Crystal & System & Functional & Remark & Result \\
\hline
Si4O5N2 in non-crystalline form & one HF molecule, diffusion bottleneck in a single cell, its center 1.86 Å from the closest atom of the guest-free glass, closest contact d(H–O) = 1.43 Å & PBE0-D3(BJ) on r2SCAN+rVV10 geometries & not checked against measurements; a learned potential made the glass; for the intact gas, which may also react with the glass; the gas reacts beyond the saddle & gas permeation barrier, taken as the maximum insertion energy along the easiest path through the glass with respect to the free gas 0.35 eV; diffusion barrier (highest point on the lowest-barrier path through the glass, relative to the lowest-energy site) 0.82 eV \\
organosilicate glass (SiCOH) with CH3/Si = 1 (Si22C22O33H66 model) & one He atom & r2SCAN on r2SCAN+rVV10 geometries & not checked against measurements; the glass is a bond-switching model; in some cells the top is approximate, as no saddle converged & energy barrier for permeation from the gas phase to the highest saddle point on the most favourable path through the glass, median across 5 simulation cells 0.23 eV; median diffusion barrier over 5 cells (highest point on the lowest-barrier path through the glass, relative to the lowest-energy site) 0.23 eV \\
Si2N2O in non-crystalline form & one H2 molecule & r2SCAN+rVV10 & not checked against measurements; a learned potential made the glass & energy barrier for permeation from the gas phase to the highest saddle point on the most favourable path through the glass, median across 5 simulation cells 1.17 eV; permeation barrier including zero-point energy, from the gas phase to the top of the easiest path through the glass (median over 5 cells) 1.36 eV; median diffusion barrier over 5 cells (highest point on the lowest-barrier path through the glass, relative to the lowest-energy site) 1.25 eV; diffusion barrier including zero-point energy, from the lowest-energy site to the top of the easiest path through the glass (median over 5 cells) 1.37 eV \\
amorphous Si44N62H26 (a model of SiN:H at 20 at.% H concentration) & one H2O molecule & r2SCAN+rVV10 & not checked against measurements; the glass is a bond-switching model; for the intact gas, which may also react with the glass; may be too low, as a cell with no path isn't counted; in some cells the gas reacts beyond the saddle & energy barrier for permeation from the gas phase to the highest saddle point on the most favourable path through the glass, median across 4 simulation cells 1.28 eV; permeation barrier including zero-point energy, from the gas phase to the top of the easiest path through the glass (median over 4 cells) 1.38 eV; median diffusion barrier over 4 cells (highest point on the lowest-barrier path through the glass, relative to the lowest-energy site) 2.03 eV; diffusion barrier including zero-point energy, from the lowest-energy site to the top of the easiest path through the glass (median over 4 cells) 2.03 eV \\
amorphous InGaZnO4 & one He atom, at one cell's bottleneck, in a ring of 1 Ga, 2 In, 1 Zn and 4 O atoms, centred 1.52 Å from the nearest atom of the undisturbed glass, closest contact He to O 2.07 Å & rev-vdW-DF2 on r2SCAN+rVV10 geometries & not checked against measurements; a learned potential made the glass & gas permeation barrier, taken as the maximum insertion energy along the easiest path through the glass with respect to the free gas 1.72 eV; diffusion barrier (highest point on the lowest-barrier path through the glass, relative to the lowest-energy site) 1.30 eV \\
amorphous silicon oxycarbide with 9% C and no H (modelled as Si42C10O64) & one H2 molecule, at one cell's bottleneck, in a ring of 7 Si and 7 O atoms, centred 2.3 Å from the nearest atom of the undisturbed glass, closest contact H to O 2.21 Å & rev-vdW-DF2 on r2SCAN+rVV10 geometries & not checked against measurements; the glass is a bond-switching model & gas permeation barrier, taken as the maximum insertion energy along the easiest path through the glass with respect to the free gas 0.23 eV; diffusion barrier (highest point on the lowest-barrier path through the glass, relative to the lowest-energy site) 0.37 eV \\
carbon-bridged OSG (SiCOH) with bridging CH2:O = 1:3 (model Si32C16O48H32) & one NO molecule, site: one cell's bottleneck, ring: 8 Si, 2 C, 6 O, center to nearest atom of undisturbed glass: 1.35 Å, shortest contact: O–H 2.33 Å & rev-vdW-DF2 on r2SCAN+rVV10 geometries & not checked against measurements; the glass is a bond-switching model; the search can miss sites where the gas takes an electron or reacts & gas permeation barrier, taken as the maximum insertion energy along the easiest path through the glass with respect to the free gas 0.47 eV \\
Si3N4 in non-crystalline form & one Ar atom, diffusion bottleneck in a single cell, its center 1.92 Å from the closest atom of the guest-free glass, closest contact d(Ar–N) = 2.36 Å & PBE0-D3(BJ) on r2SCAN+rVV10 geometries & not checked against measurements; a learned potential made the glass; bonds of the glass change; the gas only turns or shifts at the saddle; counted from a lower form of the glass; a lower path may be missing & gas permeation barrier, taken as the maximum insertion energy along the easiest path through the glass with respect to the free gas 8.11 eV; diffusion barrier (highest point on the lowest-barrier path through the glass, relative to the lowest-energy site) 6.81 eV \\
glassy phosphosilicate network of composition Si32P4O74 with 0.125 P atoms per Si & one N2 molecule, one amorphous cell, at its Si6P1O7 ring bottleneck, nearest atom 1.99 Å from the center in the gas-free matrix, minimum penetrant–matrix distance N–O 2.55 Å & rev-vdW-DF2 on r2SCAN+rVV10 geometries & not checked against measurements; the glass is a bond-switching model & gas permeation barrier, taken as the maximum insertion energy along the easiest path through the glass with respect to the free gas 1.25 eV; diffusion barrier (highest point on the lowest-barrier path through the glass, relative to the lowest-energy site) 1.48 eV \\
porous OSG (SiCOH) with CH3/Si = 2/3 (Si27C18O45H54 cell) & one HF molecule & rev-vdW-DF2 on r2SCAN+rVV10 geometries & not checked against measurements; the glass is a bond-switching model; in some cells the top is approximate, as no saddle converged, or a lower path may be missing, or one of the path's saddles is unconfirmed, so the barrier may be too low & energy barrier for permeation from the gas phase to the highest saddle point on the most favourable path through the glass, median across 5 simulation cells -0.19 eV; median diffusion barrier over 5 cells (highest point on the lowest-barrier path through the glass, relative to the lowest-energy site) 0.29 eV \\
amorphous GeS2 & one Ar atom & rev-vdW-DF2 on r2SCAN+rVV10 geometries & not checked against measurements; a learned potential made the glass; in some cells the top is approximate, as no saddle converged, or what the saddle joins is unconfirmed, or the barrier is only a lower bound for its path & energy barrier for permeation from the gas phase to the highest saddle point on the most favourable path through the glass, median across 5 simulation cells 0.59 eV; median diffusion barrier over 5 cells (highest point on the lowest-barrier path through the glass, relative to the lowest-energy site) 0.76 eV \\
low-density SiO2 glass & one Ne atom, diffusion bottleneck in a single cell, its center 2.93 Å from the closest atom of the guest-free glass, closest contact d(Ne–O) = 2.95 Å & r2SCAN on r2SCAN+rVV10 geometries & not checked against measurements; the glass is a bond-switching model; a lower path may be missing; the top is approximate, as no saddle converged & gas permeation barrier, taken as the maximum insertion energy along the easiest path through the glass with respect to the free gas -0.02 eV; diffusion barrier (highest point on the lowest-barrier path through the glass, relative to the lowest-energy site) 0.02 eV \\